Simulation summary

When CaCdF4 (R-3m, no. 166) is calculated with PET-MAD-S 1.6 (machine-learned potential), the average volume per atom is 13.2 Å^3/atom.
We ran SevenNet-l3i5 (machine-learned potential) on PtPdGeSi (Pmc21) and found that its average volume per atom is 16.0 Å^3/atom.